LAK on r2SCAN geometries run on a-InGaZnO (In:Ga:Zn = 2:1:1), O atom (bonded to 1 In, 1 Ga and 1 Zn at 1.80 to 2.10 Å), defect-free, quenched sample 1 (remark: such values missed their lab check; a learned potential made the glass) finished: ¹⁷O quadrupolar coupling constant C_Q = 4.15 MHz
r2SCAN run on orthorhombic nickel silicide NiSi in Pnma, free-standing [100] nanowire (d = 1.19 nm), 48 atoms per repeat, as Ni24Si24 finished: density of states at the Fermi level = 0.431 states/(eV atom)
DD-PBE0 on HSE06 geometries run on diamond cubic Si in Fd-3m, S on Si's site next to interstitial C, charge +1, spin 1/2, about Cs symmetry, nucleus: Si with 4 Si at 2.35 to 2.36 Å, 3.37 Å from the atom with the most spin, mean of 2 alike (remark: the isotropic part lacks core polarization) finished: isotropic hyperfine constant a(²⁹Si) = -14.3 MHz, A_dip(²⁹Si) (A∥ = A_iso + 2A_dip) = -4.48 MHz
r2SCAN run on amorphous ternary oxide containing gallium and zinc in a mole ratio of 1 to 2, Zn atom (neighbours O at 2.01, 2.03 and 2.15 Å; nearest metal Zn at 2.90 Å; 1.8 Å from the defect) with the most spin in its sphere at an O vacancy (charge +1; the missing O was bonded to 4 Zn; nearest metals Zn at 1.8 Å, Zn at 2.4 Å, Zn at 2.5 Å, Zn at 2.5 Å and Ga at 3.2 Å) (remark: not checked against measurements; a learned potential made the glass; the isotropic part lacks core polarization; this form is never the stable one in HSE06) finished: ⁶⁷Zn Fermi contact coupling constant = 544 MHz, principal ⁶⁷Zn HFCC (smallest in magnitude) = 535 MHz, ⁶⁷Zn hyperfine principal value (intermediate in magnitude) = 536 MHz, principal ⁶⁷Zn hyperfine coupling constant of largest magnitude = 561 MHz
RPBE//rev-vdW-DF2 run on *CHCHC(O)CHCCHC → *CCHC(O)CHCCHC + *H over Ru(0001) (remark: not checked against measurements) finished: reaction energy E_rxn, non-interacting separate adsorbates = -0.33 eV
harmonic transition-state theory on optB88-vdW//rev-vdW-DF2 run on reaction HI* + O* → OH* + I* on Ru/Si-terminated CsCl-type RuSi(110) (remark: the same calculation in rev-vdW-DF2 missed its lab check on barriers; no saddle was found on the path) finished: log10 of the forward rate constant in site⁻¹ s⁻¹ at 200 °C and unit coverages = 13.0, log10 of the forward rate constant in site⁻¹ s⁻¹ at 300 °C and unit coverages = 13.1, log10 of the forward rate constant in site⁻¹ s⁻¹ at 400 °C and unit coverages = 13.1, log10 of the reverse rate constant in s⁻¹ at 300 °C, per site at unit coverages = 2.3
harmonic transition-state theory on r2SCAN+rVV10//rev-vdW-DF2 run on the reaction AlBr* → Al* + Br* on Mo(111) (remark: the same calculation in rev-vdW-DF2 missed its lab check on barriers) finished: decadic logarithm of the forward rate coefficient in s⁻¹ at 200 °C = 11.0, decadic logarithm of the forward rate coefficient in s⁻¹ at 300 °C = 11.2, decadic logarithm of the forward rate coefficient in s⁻¹ at 400 °C = 11.4, log10 of the reverse rate constant in s⁻¹ at 300 °C, per site at unit coverages = 5.8, log10 of the reactive sticking coefficient at 300 °C = 0.0
LAK on r2SCAN geometries run on low-density non-crystalline InGaZnO4 (mass density 4.75 g/cm³), In atom (bonded to 4 O; to 5 O without the defect; 2.28 Å from the defect) at an O vacancy (charge +2; the missing O was bonded to 2 In and 2 Zn; nearest metals Zn at 1.9 Å, Zn at 2.3 Å, In at 2.3 Å, In at 3.0 Å and Zn at 3.3 Å) (remark: such values missed their lab check, which had only other elements; a learned potential made the glass; the structure isn't a minimum in HSE06; includes a lasting rearrangement of the glass) finished: QCC C_Q for In-115 = -178 MHz
rev-vdW-DF2 run on reaction Ir(EtCp)(CO)2* + O* → Ir(CO)2* + cyclo[C(CH2CH3)(O)CHCHCHCH]* on Ir(111) (remark: the saddle is only one stage's, and another may be higher; a lower path, on which other bonds change too, may exist; a much lower path may exist; DFT didn't follow the whole path) finished: Ir-C bond length in the transition state (breaking bond) = 2.38 angstrom, C···O distance in the TS geometry (bond making) = 1.99 angstrom, modulus of the imaginary harmonic frequency of the transition structure on a rigid slab = 256 1/cm, Bader charge on the adsorbate in the transition state (net) = -0.83 e, zero-point energy correction to the forward activation energy = -0.04 eV
r2SCAN run on a-InGaZnO (In:Ga:Zn = 1:1:2), Zn atom (bonded to 4 O; to 5 O without the defect; 2.27 Å from the defect) at an O vacancy (charge 0; the missing O was bonded to 1 In and 3 Zn; nearest metals In at 1.6 Å, Zn at 1.8 Å, Zn at 2.3 Å, Zn at 2.4 Å and Ga at 3.6 Å) (remark: not checked against measurements; a learned potential made the glass; with the core hole its sign may differ) finished: Zn 1s XPS binding energy shift (initial-state approximation) referenced to the mean of all Zn sites in the defect-free film = 0.73 eV, Zn 1s binding energy shift in the initial-state approximation, relative to the same atom without the defect = 0.66 eV
PBE0-D3(BJ)//ωB97X-D3(BJ) run on the gas-phase dissociation ZnEt(nPr) → Zn(nPr) + C2H5 (remark: not checked against measurements) finished: BDE at 0 K = 2.67 eV
r2SCAN on r2SCAN+rVV10 geometries run on hydroxylated (0001) surface of α-Al2O3 with a bridging OH density of 15.3 nm⁻², adsorbed product of the step Ru(dmbd)(CO)3 → Ru(dmbd)(CO)2* + CO (dmbd = 2,3-dimethylbutadiene), coverage 0.73 per nm² (remark: the product may have lower forms) finished: ΔE_vac (adsorbate-covered minus adsorbate-free surface) = 0.08 eV